Computed values

Crystal & Symmetry & System & Functional & Remark & Result \\
\hline
TiSn₄S₂Se₈ & P3m1, no. 156 & neutral S antisite on the Se site (S_{Se}) (site 4 of 8), 45-atom supercell, referenced to the pure elements & rev-vdW-DF2 & doubtful: it includes the strain energy of another functional's geometry & E_form -0.33 eV \\
TaMo3Se6Te2 & P1 & Br substituting for Te (next to 1 Mo and 2 Ta), 1 in 4 & HSE06+D3(BJ) & - & DOS within ~0.4 eV of E_F 0.176 states/eV per atom \\
GdPt2Si2 & P4/nmm & (100) surface, 6.3 Å film & MACE-MPA-0 (machine-learned potential) & - & surface energy σ 1.25 J/m² \\
L12 YPd₃ & Pm-3m, no. 221 & (111) slab, 4.7 Å slab & r2SCAN & - & surface energy σ 1.44 J/m² \\
zeta-Fe2N-type CV₂ & - & (001) slab, 12.5 Å slab & PBEsol & - & work function Φ 3.40 eV \\
AlB₂N₃ & P6₃mc, no. 186 & Si dopant on an Al site (Si_{Al}), doped with 12.5% silicon & r2SCAN0 & - & calculated largest energy gap near the Fermi level 4.625 eV; calculated HOMO-LUMO energy gap ΔE_HL 0.000 eV; M_tot per cell 1 Bohr magnetons; largest local magnetic moment (spin contribution) 0.051 Bohr magnetons \\
Ge₆STe₅ & P1, no. 1 & neutral Ge vacancy (V_{Ge}) (site 6 of 6), 24-atom supercell, referenced to the pure elements & rev-vdW-DF2 & doubtful: it includes the strain energy of another functional's geometry & E_form 0.39 eV \\
Ta₂Nb₄CN₅ & P-6m2, no. 187 & O dopant on a N site (O_{N}) (site 1 of 3), site fraction 1/20 & r2SCAN+D3(BJ) & - & DOS within ~0.4 eV of E_F 0.235 states/eV per atom \\
NbW₃S₅Te₃ & P3m1, no. 156 & As dopant on a S site (As_{S}) (site 3 of 5), site fraction 1/15 & vdW-DF2 & - & substitutional energy 1.48 eV \\
Ca₃SnSe₄ & P4/mmm, no. 123 & - & PBEsol & - & formation energy -1.64 eV/atom \\
KNa2NiO2 & I4/mmm & Fe substituting for Ni, 1 in 5 & r2SCAN & doubtful: two programs disagree under PBEsol & DOS within ~0.4 eV of E_F 0.087 states/eV per atom \\
ZnN₆ & C2, no. 5 & Ge dopant on a N site (Ge_{N}) (site 6 of 8), site fraction 1/48 & r2SCAN+D3(BJ)-ATM & - & M_tot per cell 1 Bohr magnetons; largest local magnetic moment (spin contribution) 0.221 Bohr magnetons \\
Ba3Sr3Mg2 & Immm & - & r2SCAN & - & a-axis length 6.069 angstrom; lattice parameter b 6.096 angstrom; lattice constant c 21.86 angstrom; mass per unit volume 2.971 g/cm3; mean distance to the closest neighbouring atom 3.829 angstrom; shortest interatomic distance d_min 3.657 angstrom \\
Mg₃HfTi₂N₆ & C2/m, no. 12 & - & HSE06 & - & calculated min. direct gap 2.438 eV \\
ordered Sr₀.₅Ca₀.₅Te₂ & P4/nbm, no. 125 & (100) slab, 13.7 Å slab & LDA & - & ionization potential (IP) 4.82 eV \\
β-MgMoO₄ & - & Sn dopant on a Mg site (Sn_{Mg}) (site 2 of 2), site fraction 1/8 & HSE06 & - & a-axis length 10.51 angstrom; lattice parameter b 9.261 angstrom; lattice constant c 7.064 angstrom; ⟨d⟩ from the doped site to its 6 NNs 2.382 angstrom; per-atom volume change ΔV/V_0 2.022 % \\
ordered Ga₁.₂₅Al₀.₇₅NP & R3m, no. 160 & As dopant on a N site (As_{N}) (site 2 of 4), site fraction 1/12 & SCAN+rVV10 & doubtful: it includes the strain energy of another functional's geometry & substitutional energy 0.43 eV \\
Ca2PbSnO6 & P21/c & (010) surface, 11.6 Å film & LDA & - & ionization potential (IP) 6.50 eV \\
Nb₂O₃ & C2/c, no. 15 & - & r2SCAN & - & DOS within ~0.4 eV of E_F 0.244 states/eV per atom \\
fcc Ir & Fm-3m & Co substituting for Ir, 3.7% Co & PBEsol & - & a-axis length 3.819 angstrom; ⟨d⟩ from the doped site to its 12 NNs 2.684 angstrom; per-atom volume change ΔV/V_0 -0.873 % \\
Rh3Pd & P4/mmm & Ru substituting for Rh (next to 12 Rh), 1 in 24 & r2SCAN & - & DOS within ~0.4 eV of E_F 1.371 states/eV per atom \\
VTa₂NbC₄ & R-3m, no. 166 & (11-20) slab, 6.2 Å slab & HSE12 & - & work function Φ 4.23 eV \\
CoPt₃ & R-3m, no. 166 & (11-20) slab, 8.2 Å slab & SOGGA & - & magnetic moment 0.76 μB/atom \\
Sc₂Se & Pnma, no. 62 & (100) slab, 14.4 Å slab & r2SCAN & - & calculated electronic band gap 0.00 eV \\
ZnAs₂F₁₂ & P-1, no. 2 & 2D sheet, layer count 1 & rVV10 & - & electron band mass 0.79 mₑ \\
Mg₄AgGa₅ & P4/mmm, no. 123 & (110) slab, 4.2 Å slab & HSE06 & doubtful: it includes the strain energy of another functional's geometry & surface energy σ 0.70 J/m² \\
Rb₂MnHgCl₆ & R-3, no. 148 & - & MACE-MPA-0 (machine-learned potential) & not the ground state & formation energy -1.43 eV/atom \\
Pb₃CdSnS₅ & R3m, no. 160 & - & MACE-MPA-0 (machine-learned potential) & - & isotropic shear modulus μ (Hill approximation) 20.09 GPa; isotropic Young's modulus in the Voigt–Reuss–Hill (VRH) scheme 53.62 GPa; elastic constant C11 74.95 GPa; elastic constant C12 42.45 GPa; elastic constant C13 43.62 GPa; elastic constant C33 77.72 GPa \\
ordered Hf₀.₅Ti₀.₅Pd₂Al & P-6m2, no. 187 & - & PET-MAD-S 1.6 (machine-learned potential) & - & isotropic shear modulus μ (Hill approximation) 57.93 GPa; isotropic Young's modulus in the Voigt–Reuss–Hill (VRH) scheme 154.5 GPa; elastic constant C11 247.2 GPa; elastic constant C12 119.2 GPa; elastic constant C13 94.70 GPa; elastic constant C33 278.8 GPa \\
LiZrPtGa & F-43m, no. 216 & neutral Zr vacancy (V_{Zr}), 32-atom supercell, referenced to the pure elements & PBEsol & - & E_form 2.15 eV \\
Ba₂UCuO₆ & I4/m, no. 87 & (100) slab, 5.7 Å slab & HISS & - & magnetic moment 0.10 μB/atom \\
Pd₂Cu₂In & C2/m, no. 12 & - & SOGGA & - & calculated electronic band gap 0.00 eV \\